Computed values

According to DFT (r2SCAN), tetragonal TiBe2Ge in I4/mmm has a formation energy of -0.15 eV per atom. At the DFT-PBE level, LiB6 in Cmmm shows a formation energy of -0.17 eV per atom. According to DFT-PBEsol, rhombohedral Ba3Ho4O9 in R3 has a formation energy of -3.30 eV per atom. According to DFT (r2SCAN), rhombohedral TlYTe2 in R-3m has a formation energy of -1.26 eV per atom.